First-principles data

[DFT-r2SCAN] Ti4Zn3 (space group P6/mmm): V/N = 15.4 Å³/atom
[DFT-r2SCAN] Li3ScF6 (space group P-3c1): V/N = 10.3 Å³/atom